With r²SCAN+rVV10, we obtain for the reaction Si-O + HCl → Si-Cl + H-O of one molecule with one Si-O bond in Al2SiO5 with an amorphous structure (at one 1.57 Å bond of the attacked SiO4 unit, selected for low transition-state energy, the leaving O bridging 1 Si and 1 Al at an angle of 134°) (remark: a learned potential made the glass; other bonds change too; includes a lasting rearrangement of the glass) a change in zero-point energy on forming the prereaction complex from the gas-phase molecule and the empty glass of 0.06 eV.

With r²SCAN+rVV10, we obtain for the reaction Si-Si + NH3 → Si-NH2 + H-Si of one molecule with one Si-Si bond in Si-rich hydrogenated amorphous silicon nitride (a-SiN:H, 13 at.% H, Si52N56H16 supercell) (at one 2.37 Å bond picked as typical, with the attacked Si bonded to 2 N and 2 Si, and the leaving Si to 1 H, 2 N and 1 Si at angles of 100°, 114° and 119° to the bond) (remark: the glass is a bond-switching model) a change in zero-point energy on forming the prereaction complex from the gas-phase molecule and the empty glass of 0.07 eV.

With r²SCAN+rVV10, we obtain for the reaction Si-Si + H2S → Si-SH + H-Si of one molecule with one Si-Si bond in H12Si108 model of a-Si:H with 10% H (one scissile bond of 2.35 Å, chosen for a low-energy TS, Si under attack linked to 4 Si, leaving-group Si linked to 4 Si at 99°, 104° and 119° to the scissile bond) (remark: a learned potential made the glass; some cells of the glass have a lower form) a change in zero-point energy on forming the prereaction complex from the gas-phase molecule and the empty glass of 0.07 eV.

Calculations on the reaction Nb-O + HBr → Nb-Br + H-O of one molecule with one Nb-O bond in Nb2O5 with an amorphous structure (site selected as typical, Nb–O distance 1.94 Å, first shell of 7 O for the attacked Nb and 2 Nb for the leaving O, Nb–O–Nb = 166°) with r²SCAN+rVV10 (remark: a learned potential made the glass) yield a change in zero-point energy on forming the prereaction complex from the gas-phase molecule and the empty glass of 0.07 eV.

With r²SCAN+rVV10, we obtain for the reaction Si-O + H2S → Si-SH + H-O of one molecule with one Si-O bond in amorphous SiOCN with 11% H (modelled as Si40O40N18C10H14) (at one 1.63 Å bond picked for a low transition state, with the attacked Si bonded to 4 O, and the leaving O to 2 Si at an angle of 144° to the bond) (remark: the glass is a bond-switching model) a change in zero-point energy on forming the prereaction complex from the gas-phase molecule and the empty glass of 0.05 eV, a ΔZPE‡ relative to the separated gas molecule and glass host of 0.00 eV and a ZPE correction to ΔE_rxn (relative to the separated gas molecule and glass) of 0.15 eV.

Calculations on the reaction Si-O + HCl → Si-Cl + H-O of one molecule with one Si-O bond in amorphous La2Si2O7 (at one 1.69 Å bond picked as typical, with the attacked Si bonded to 4 O, and the leaving O to 2 Si and 1 La at angles of 90° and 135° to the bond) with r²SCAN+rVV10 (remark: a learned potential made the glass; other bonds change too; includes a lasting rearrangement of the glass) yield a change in zero-point energy on forming the prereaction complex from the gas-phase molecule and the empty glass of 0.09 eV and a ZPE correction to ΔE_rxn (relative to the separated gas molecule and glass) of 0.16 eV.

Calculations on the reaction W-O + HCl → W-Cl + H-O of one molecule with one W-O bond in WO3 with an amorphous structure (at one 1.7 Å bond picked for a low transition state, with the attacked W bonded to 5 O, and the leaving O to 1 W) with r²SCAN+rVV10 (remark: a learned potential made the glass; its cells are open ones, with large voids) yield a change in zero-point energy on forming the prereaction complex from the gas-phase molecule and the empty glass of 0.06 eV.

With r²SCAN+rVV10, we obtain for the reaction Si-CH3 + H2S → Si-SH + CH4 of one molecule with one Si-CH3 bond in Si27C18O45H54 model of porous organosilicate glass (SiCOH) with two methyls for every three silicon atoms (at one 1.84 Å bond picked as typical, with the attacked Si bonded to O at 1.62, O at 1.62, O at 1.64 and C at 1.84 Å, and the leaving C to H at 1.09, H at 1.09, H at 1.10 and Si at 1.84 Å at angles of 111°, 111° and 111° to the bond) (remark: the glass is a bond-switching model) a change in zero-point energy on forming the prereaction complex from the gas-phase molecule and the empty glass of 0.04 eV, a ΔZPE‡ relative to the separated gas molecule and glass host of 0.01 eV and a zero-point energy correction to the energy of reaction (from the gas-phase molecule and the empty glass, with the by-product released as free gas) of 0.07 eV.

Calculations on the reaction Si-O + NH3 → Si-NH2 + H-O of one molecule with one Si-O bond in a-SiO2 after densification (site selected as typical, Si–O distance 1.61 Å, first shell of 4 O for the attacked Si and 2 Si for the leaving O, Si–O–Si = 148°) with r²SCAN+rVV10 (remark: the glass is a bond-switching model) yield a change in zero-point energy on forming the prereaction complex from the gas-phase molecule and the empty glass of 0.07 eV.

Calculations on the reaction Si-N + HBr → Si-Br + H-N of one molecule with one Si-N bond in Si4O5N2 with an amorphous structure (single representative site, d(Si–N) = 1.73 Å, attacked Si coordination: 2 O + 2 N, leaving N coordination: 3 Si, ∠Si–N–Si = 123° and 125° to the breaking bond) with r²SCAN+rVV10 (remark: a learned potential made the glass) yield a change in zero-point energy on forming the prereaction complex from the gas-phase molecule and the empty glass of 0.07 eV.

Calculations on the reaction B-N + H2S → B-SH + H-N of one molecule with one B-N bond in amorphous sp²-bonded BN (at one 1.48 Å bond picked for a low transition state and for a low product, with the attacked B bonded to 3 N, and the leaving N to 3 B at angles of 102° and 143° to the bond) with r²SCAN+rVV10 (remark: the glass is a bond-switching model) yield a change in zero-point energy on forming the prereaction complex from the gas-phase molecule and the empty glass of 0.06 eV.

With r²SCAN+rVV10, we obtain for the reaction Ti-O + NH3 → Ti-NH2 + H-O of one molecule with one Ti-O bond in TiSi2O6 with an amorphous structure (r(Ti–O) = 1.82 Å, θ(Ti–O–Si) = 140°, one bond selected for low E_TS, attacked Ti CN = 6 (O), leaving O CN = 1 (Si) + 1 (Ti)) (remark: a learned potential made the glass; other bonds change too) a change in zero-point energy on forming the prereaction complex from the gas-phase molecule and the empty glass of 0.15 eV.

Calculations on the reaction Ge-Se + NH3 → Ge-NH2 + H-Se of one molecule with one Ge-Se bond in GeSe2 with an amorphous structure (site selected as typical, Ge–Se distance 2.4 Å, first shell of 4 Se for the attacked Ge and 2 Ge for the leaving Se, Ge–Se–Ge = 101°) with r²SCAN+rVV10 (remark: a learned potential made the glass) yield a change in zero-point energy on forming the prereaction complex from the gas-phase molecule and the empty glass of 0.11 eV and a ZPE correction to ΔE_rxn (relative to the separated gas molecule and glass) of -0.04 eV.

Calculations on the reaction Ca-O + H2 → Ca-H + H-O of one molecule with one Ca-O bond in CaMgSi2O6 with an amorphous structure (representative site with a 2.47 Å Ca–O bond, target Ca bound to 5 O, leaving O bound to 1 Si, 2 Mg and 1 Ca inclined at 92°, 97° and 117° to the bond) with r²SCAN+rVV10 (remark: a learned potential made the glass; includes a lasting rearrangement of the glass) yield a change in zero-point energy on forming the prereaction complex from the gas-phase molecule and the empty glass of 0.13 eV.

Calculations on the reaction Si-O + H2S → Si-SH + H-O of one molecule with one Si-O bond in HfSiO4 with an amorphous structure (d(Si–O) = 1.61 Å, site selected for a low-lying TS and product, Si attacked (4 O neighbours), O leaving (1 Si + 1 Hf, at 137° to the bond)) with r²SCAN+rVV10 (remark: a learned potential made the glass; other bonds change too) yield a change in zero-point energy on forming the prereaction complex from the gas-phase molecule and the empty glass of 0.09 eV.

With r²SCAN+rVV10, we obtain for the reaction P-O + CH3OH → P-OCH3 + H-O of one molecule with one P-O bond in PSG with a 1:8 P:Si atomic ratio (modeled as Si32P4O74) (one bond selected for low E_product, r = 1.59 Å, θ(P–O–P) = 132°, nearest neighbors of attacked P: 4 O, of leaving O: 2 P) (remark: the glass is a bond-switching model) a change in zero-point energy on forming the prereaction complex from the gas-phase molecule and the empty glass of 0.11 eV and a ZPE correction to ΔE_rxn (relative to the separated gas molecule and glass) of 0.06 eV.